First-principles data

Within r²SCAN on HSE06 geometries, the Mg_Si-C_Si associate in 4H-silicon carbide (4H polytype, charge -1, spin 1/2, on the quasi-cubic site of Si and the quasi-cubic site of Si, about C1 symmetry, nucleus: C with 4 C at 1.57 to 1.67 Å, part of the defect, 1.57 Å from the atom with the most spin) is found to have a net spin on the atom (in its Voronoi cell) of -0.006 electrons. Within PBEsol on HSE06 geometries, the P_In-N_P associate in zinc-blende indium(III) phosphide (charge +1, spin 1/2, about C3v symmetry, nucleus: P with 3 P at 2.26 Å, part of the defect, 3.23 Å from the atom with the most spin) (remark: this charge is never the stable one) is found to have a net spin on the atom (in its Voronoi cell) of 0.079 electrons. Within PBEsol on HSE06 geometries, the Cuᵢ-Mg_Hf associate in monoclinic hafnium dioxide (charge +2, spin 1/2, about C1 symmetry, nucleus: Cu with 4 O at 1.81 to 1.84 Å, 1 Mg at 2.49 Å and 1 Hf at 2.65 Å, part of the defect, 3.57 Å from the atom with the most spin) is found to have a net spin on the atom (in its Voronoi cell) of 0.012 electrons. Within r²SCAN on HSE06 geometries, the Hᵢ-Al_Zr associate in HfZrO₄ (HZO) in Pc (polar orthorhombic phase, Hf and Zr in alternate (001) planes, charge -1, spin 1/2, about C1 symmetry, nucleus: Hf with 7 O at 2.05 to 2.27 Å, 3.28 Å from the atom with the most spin) (remark: this charge is never the stable one) is found to have a net spin on the atom (in its Voronoi cell) of 0.111 electrons. Fe on Ga's site next to interstitial F in wurtzite GaN in P63mc (charge -1, spin 5/2, about Cs symmetry, nucleus: F with 1 Fe at 1.95 Å and 2 Ga at 1.99 Å, part of the defect, 1.95 Å from the atom with the most spin) was studied in HSE06, where its net spin on the atom (in its Voronoi cell) equals 0.069 electrons, its net s spin on the atom (in its PAW sphere) equals 0.004 electrons and its net p spin on the atom (in its PAW sphere) equals 0.055 electrons. Within DD-PBE0 on HSE06 geometries, the Niᵢ-Zn_Si associate in silicon-I (charge -1, spin 1/2, about Cs symmetry, nucleus: Si with 1 Ni at 2.32 Å, 3 Si at 2.33 to 2.36 Å and 1 Zn at 2.52 Å, 2.32 Å from the atom with the most spin, mean of 2 alike) is found to have a net spin on the atom (in its Voronoi cell) of 0.123 electrons. Pt_Al in alpha-aluminium oxide (charge -1, spin 1, about C3 symmetry, nucleus: O with 4 Al at 1.81 to 2.01 Å, 4.23 Å from the atom with the most spin, mean of 3 alike) was studied in r²SCAN on HSE06 geometries, where its net spin on the atom (in its Voronoi cell) equals 0.005 electrons. Tiᵢ in diamond-cubic germanium in Fd-3m (at the measured lattice, charge +2, spin 1, about C3v symmetry, nucleus: Ge with 4 Ge at 2.44 to 2.45 Å, 6.19 Å from the atom with the most spin, mean of 6 alike) was studied in r²SCAN on HSE06 geometries (remark: a mean over unlike nuclei or directions), where its net spin on the atom (in its Voronoi cell) equals 0.004 electrons. The Hf_Al-Ca_Al associate in wurtzite aluminum nitride (charge -1, spin 1/2, about C1 symmetry, nucleus: Hf with 5 N at 2.01 to 2.89 Å, part of the defect and with the most spin) was studied in DD-PBE0 on HSE06 geometries, where its net spin on the atom (in its Voronoi cell) equals 0.309 electrons. Hf_C in cubic diamond (carbon) (charge -1, spin 1/2, about D2d symmetry, nucleus: C with 4 C at 1.54 to 1.57 Å, 2.96 Å from the atom with the most spin, mean of 8 alike) was studied in r²SCAN on HSE06 geometries, where its net spin on the atom (in its Voronoi cell) equals 0.009 electrons. Irᵢ in beta-silicon nitride in P6₃/m (charge -2, spin 1/2, about C3h symmetry, nucleus: Ir with 3 Si at 2.45 Å and 3 N at 2.57 Å, part of the defect and with the most spin) was studied in DD-PBE0 on HSE06 geometries (remark: this charge is never the stable one), where its net spin on the atom (in its Voronoi cell) equals 0.359 electrons. Within DD-PBE0 on HSE06 geometries, the Ta_Zr-N_O associate in m-zirconium oxide (charge +1, spin 1/2, on the O site with 3 Zr at a mean 2.09 Å, about C1 symmetry, nucleus: Zr with 6 O at 2.06 to 2.25 Å and 1 N at 2.18 Å, 2.18 Å from the atom with the most spin) (remark: this charge is never the stable one) is found to have a net spin on the atom (in its Voronoi cell) of 0.002 electrons. Within HSE06, La_Zr in ZrSiO₄ (zirconium orthosilicate) in I4₁/amd (charge +1, spin 1, about C1 symmetry, nucleus: La with 8 O at 2.30 to 2.60 Å, part of the defect, 4.86 Å from the atom with the most spin) (remark: the defect's images may have set the spin's place) is found to have a net spin on the atom (in its Voronoi cell) of 0.011 electrons, a net s spin on the atom (in its PAW sphere) of 0.001 electrons, a net p spin on the atom (in its PAW sphere) of 0.011 electrons, a net d spin on the atom (in its PAW sphere) of -0.001 electrons and a net f spin on the atom (in its PAW sphere) of 0.001 electrons. Pb on Ga's site in beta-Ga2O3 in C2/m (charge 0, spin 1/2, on the Ga site with 6 O at a mean 2.00 Å, about Cs symmetry, nucleus: Pb with 6 O at 2.19 to 2.35 Å, part of the defect and with the most spin) was studied in DD-PBE0 on HSE06 geometries (remark: this charge is never the stable one), where its net spin on the atom (in its Voronoi cell) equals 0.301 electrons. The Si_As-Ga_As associate in ZB gallium(III) arsenide (charge 0, spin 1/2, about C1 symmetry, nucleus: Ga with 3 As at 2.42 to 2.49 Å and 1 Ga at 2.50 Å, 2.5 Å from the atom with the most spin) was studied in DD-PBE0 on HSE06 geometries (remark: sensitive to the k-mesh), where its net spin on the atom (in its Voronoi cell) equals 0.088 electrons. Within HSE06, a vacancy of P next to interstitial H in zinc-blende GaP in F-43m (charge -1, spin 1/2, about Cs symmetry, nucleus: Ga with 4 P at 2.35 to 2.37 Å, 3.97 Å from the atom with the most spin) is found to have a net spin on the atom (in its Voronoi cell) of 0.029 electrons, a net s spin on the atom (in its PAW sphere) of 0.009 electrons, a net p spin on the atom (in its PAW sphere) of 0.014 electrons and a net d spin on the atom (in its PAW sphere) of 0.004 electrons. The N_O-Hf_Y associate in cubic yttrium(III) oxide (charge -1, spin 1/2, on the Y site with 6 O at a mean 2.28 Å, about C1 symmetry, nucleus: Hf with 1 N at 2.03 Å and 5 O at 2.09 to 2.35 Å, part of the defect, 3.58 Å from the atom with the most spin) was studied in PBEsol on HSE06 geometries, where its net spin on the atom (in its Voronoi cell) equals 0.006 electrons. Pd on Zn's site in wurtzite ZnO in P63mc (charge +1, spin 3/2, about C3v symmetry, nucleus: Pd with 4 O at 2.03 to 2.06 Å, part of the defect and with the most spin) was studied in r²SCAN on HSE06 geometries, where its net spin on the atom (in its Voronoi cell) equals 1.599 electrons. Within r²SCAN on HSE06 geometries, the Zr_La-Hf_La associate in hexagonal lanthanum(III) oxide in P-3m1 (charge +1, spin 1/2, about Cs symmetry, nucleus: La with 7 O at 2.38 to 2.89 Å, 3.49 Å from the atom with the most spin, mean of 2 alike) (remark: this charge is never the stable one) is found to have a net spin on the atom (in its Voronoi cell) of 0.101 electrons. Within HSE06, interstitial Ir in alpha-quartz SiO2 in P3221 (charge 0, spin 1/2, about C1 symmetry, nucleus: Ir with 2 O at 1.97 to 2.11 Å and 1 Si at 2.25 Å, part of the defect and with the most spin) is found to have a net spin on the atom (in its Voronoi cell) of 0.887 electrons, a net s spin on the atom (in its PAW sphere) of 0.283 electrons, a net p spin on the atom (in its PAW sphere) of 0.003 electrons and a net d spin on the atom (in its PAW sphere) of 0.747 electrons. Within r²SCAN on HSE06 geometries, Mn_Sn in rutile stannic oxide in P4₂/mnm (charge -1, spin 2, about C2h symmetry, nucleus: Sn with 6 O at 2.06 to 2.10 Å, 3.66 Å from the atom with the most spin, mean of 2 alike) is found to have a net spin on the atom (in its Voronoi cell) of 0.002 electrons. F on O's site next to Ti on Hf's site in HfSiO4 in I41/amd (charge -1, spin 1, about Cs symmetry, nucleus: Ti with 7 O at 2.11 to 2.36 Å, part of the defect and with the most spin) was studied in DD-PBE0 on HSE06 geometries, where its net spin on the atom (in its Voronoi cell) equals 1.739 electrons. Within r²SCAN on HSE06 geometries, Tc_Ti in rutile titania (charge +1, spin 1, about C2 symmetry, nucleus: Ti with 6 O at 1.88 to 2.03 Å, 3.01 Å from the atom with the most spin, mean of 2 alike) is found to have a net spin on the atom (in its Voronoi cell) of 0.012 electrons.